Simulation summary

monoclinic HfO2 (space group P21/c), Ag on Hf's site, charge -2, spin 1/2, about C1 symmetry, nucleus: O with 3 Hf at 2.08 to 2.20 Å and 1 Ag at 2.13 Å, 2.13 Å from the atom with the most spin by HSE => ¹⁷O hyperfine coupling (Axx + Ayy + Azz)/3 -38.1 MHz, ¹⁷O anisotropic HFCC A_aniso (A∥ = A_iso + 2A_aniso) -12.8 MHz, nuclear quadrupole coupling constant of ¹⁷O -1.31 MHz, asymmetry of the EFG tensor 0.22, Voronoi atomic spin population ρ 0.072 electrons, s contribution to the site's PAW-sphere spin magnetisation 0.005 electrons